Simulation summary

At the HSE06 level, Y2MgVO6 [R-3] shows a highest V on-site moment magnitude within atom-centered spheres of 0.78 μB.

At the HSE06 level, Tl3MoBr7 [Cm] shows a highest Mo on-site moment magnitude within atom-centered spheres of 2.11 μB and a highest Br on-site moment magnitude within atom-centered spheres of 0.18 μB.

At the HSE06 level, RbAgCoBr4 [P2_1/m] shows a highest Co on-site moment magnitude within atom-centered spheres of 2.59 μB.

According to HSE06, PaSiO4 [I41/amd] has a highest Pa on-site moment magnitude within atom-centered spheres of 0.83 μB.

At the HSE06 level, Fe2InO4 [C2/m] shows a highest Fe on-site moment magnitude within atom-centered spheres of 3.90 μB and a highest O on-site moment magnitude within atom-centered spheres of 0.21 μB.

According to HSE06, PbCdMn2Br8 [P2/m] has a highest Mn on-site moment magnitude within atom-centered spheres of 4.58 μB.

According to HSE06, RbNa2PtF8 [P2/m] has a highest F on-site moment magnitude within atom-centered spheres of 0.48 μB.

According to HSE06, silver(II) sulphate [Pnma] has a highest Ag on-site moment magnitude within atom-centered spheres of 0.56 μB.

According to HSE06, PtAlO4 [I41md] has a highest Pt on-site moment magnitude within atom-centered spheres of 0.30 μB and a highest O on-site moment magnitude within atom-centered spheres of 0.16 μB.

According to HSE06, Ba2InMoO6 [R-3m] has a highest Mo on-site moment magnitude within atom-centered spheres of 0.54 μB.

At the HSE06 level, SrCaCoF6 [P-31c] shows a highest Co on-site moment magnitude within atom-centered spheres of 2.67 μB.

According to HSE06, C12H13CuN3O6 [P-1] has a highest Cu on-site moment magnitude within atom-centered spheres of 0.74 μB.

At the HSE06 level, NiTc2O8 [C2/m] shows a highest Ni on-site moment magnitude within atom-centered spheres of 1.68 μB.

At the HSE06 level, BaLa3Cr3TiO12 [Pmmm] shows a highest Cr on-site moment magnitude within atom-centered spheres of 2.37 μB.

According to HSE06, Cs2MnF6 [Fm-3m] has a highest Mn on-site moment magnitude within atom-centered spheres of 2.54 μB.

According to HSE06, Ca4Mn4O11 [P21] has a highest Mn on-site moment magnitude within atom-centered spheres of 3.13 μB.